{"formula": "CePu2S3", "sg": "P-3m1", "xc": "r2SCAN meta-GGA", "total DOS at the Fermi energy calculated with SOC [per eV per atom]": 0.80}
{"formula": "Ti2PdPt9", "sg": "P4/mmm", "xc": "r2SCAN meta-GGA", "total DOS at the Fermi energy calculated with SOC [per eV per atom]": 0.78}
{"formula": "MgPt", "sg": "P4/mmm", "xc": "r2SCAN meta-GGA", "total DOS at the Fermi energy calculated with SOC [per eV per atom]": 0.30, "cohesive energy Ec including the spin-orbit interaction [eV/atom]": 4.28}
{"formula": "W10GeSi5", "sg": "I422", "xc": "r2SCAN meta-GGA", "total DOS at the Fermi energy calculated with SOC [per eV per atom]": 0.48}
{"formula": "ordered Mg0.5Zn0.5Hf2", "sg": "P4/mmm", "xc": "r2SCAN meta-GGA", "total DOS at the Fermi energy calculated with SOC [per eV per atom]": 0.73, "cohesive energy Ec including the spin-orbit interaction [eV/atom]": 4.63}
{"formula": "CrPd15Sn4", "sg": "P4/mmm", "xc": "r2SCAN meta-GGA", "total DOS at the Fermi energy calculated with SOC [per eV per atom]": 0.44}
{"formula": "Bi2Ti4W", "sg": "I4/mcm", "xc": "r2SCAN meta-GGA", "total DOS at the Fermi energy calculated with SOC [per eV per atom]": 0.44}
{"formula": "Au2PdPt", "sg": "R3m", "xc": "r2SCAN meta-GGA", "total DOS at the Fermi energy calculated with SOC [per eV per atom]": 0.53}